Computed values

According to r2SCAN+rVV10, ZrO$_{2}$, tetragonal, S.G. P42/nmc, cation sites 3.12% Mg and 6.25% Nb (relaxed lattice parameters and positions (zero stress), one Zr$_{29}$Nb$_{2}$MgO$_{64}$ SQS, no configurational averaging) has an effective coordination number of Nb of 4.3, an average bond length of Nb of 1.925 Å, an effective coordination number of Zr of 6.7, an average bond length of Zr of 2.153 Å, an effective coordination number of Mg of 5.5 and an average bond length of Mg of 2.115 Å.